Within r2SCAN on HSE06 geometries, the point defect Os_i in silicon-I (charge -1, spin 1/2, about D2d symmetry, nucleus: Si with 4 Si at 2.35 to 2.36 Å, 5.95 Å from the atom with the most spin, mean of 8 alike) is found to have a Voronoi spin population of the atom of 0.006 electrons.